Computed values

trigonal TiTe2(0001) covered by tetragonal TaRu(110)
functional: r2SCAN+rVV10
work of separation: 1.77 J/m^2
shortest distance across the interface: 2.60 Å
contact potential difference: -0.29 eV

WSeS on phosphorene
functional: r2SCAN+rVV10 with HSE06 band edges
remark: this method failed a lab check: barrier for holes
band offset VBM(phosphorene) − VBM(WSeS): 0.524 eV

NbN(100)/1L WSSe (S side down)
functional: r2SCAN+rVV10 with HSE06 band edges
remark: this method failed a lab check: a barrier's change between two contacts, against spectra
Ec − EF at the interface: 0.43 eV
EF − Ev at the interface: 1.50 eV

cubic HfN(100) covered by hexagonal AlN(10-10)
functional: r2SCAN+rVV10
remark: an idealized interface; this method failed its lab check
reciprocal of the frozen-ion interface capacitance per unit area: -0.5 m²/F
clamped-ion EOT penalty: -0.2 Å

Si(111)/Y3Si5(0001) heterointerface with Ge atoms occupying Si sites, 1.3×10¹⁴ cm⁻²
functional: r2SCAN
remark: an idealized interface; this method failed its lab check
E_rel (Si site, Y3Si5 atomic layer 2, main interface site = 0): 0.01 eV
ΔE (substituting for Si in bulk Y3Si5, relative to the main interface site): 0.01 eV

Ga(010) bonded to ZnF2(110)
functional: r2SCAN+rVV10
interface distance d_int: 1.68 Å

Pt(100)/1L MoSe2
functional: r2SCAN+rVV10
rigid work of separation: 1.470 J/m^2
vertical distance between the monolayer and the surface: 2.384 Å
WF of the contact: 5.787 eV
ΔE_vac on adding the sheet: -1.052 eV

tetragonal MgSiAs2(110) covered by face-centered cubic Pd(100)
functional: r2SCAN+rVV10
remark: this method failed a lab check: work of separation
work of separation: 3.12 J/m^2

cubic TlBr(110) covered by monoclinic La2SiO5(010)
functional: r2SCAN+rVV10
work of separation: 0.76 J/m^2
shortest distance across the interface: 2.46 Å
interface dipole potential: -0.71 eV

ZrO2 with a largely disordered NbTl metal gate, with 2 interfacial O atoms per nm²
functional: r2SCAN with HSE06 band edges
remark: a learned potential made the glass; doubtful
EF − Ev at the interface: 3.952 eV

tetragonal KAgO(101) covered by cubic CdSe(110)
functional: r2SCAN+rVV10
work of separation: 0.57 J/m^2
shortest distance across the interface: 2.20 Å
interface dipole potential: 2.36 eV

Pd on BeTe(110)
functional: r2SCAN with HSE06 band edges
remark: this method failed a lab check: a barrier's change between two contacts on one III–V crystal; this method failed a lab check: a barrier's change between two nitrides or other such compounds on Si or Ge
Ec − EF at the interface: 1.90 eV
EF − Ev at the interface: 0.51 eV

Y2Au on GaAs(100)
functional: r2SCAN
γ_int: -1.55 J/m^2

P63/mcm Zr5Si3(0001) on P63mc ZnS(0001)A [4H polytype]
functional: r2SCAN+rVV10
shortest distance across the interface: 2.51 Å
interface dipole potential: -2.63 eV

hexagonal Cr2AlC(0001) on top of tetragonal TmOI(001)
functional: r2SCAN+rVV10 with HSE06 band edges
remark: this method failed a lab check: a barrier's change between two metals on one substrate; 4f levels left out
Ec − EF at the interface: 0.57 eV
EF − Ev at the interface: 3.45 eV

Pm-3m ScAl3(110) on Pnma Sb2Se3(100)
functional: r2SCAN+rVV10
shortest distance across the interface: 2.64 Å
interface dipole potential: -0.92 eV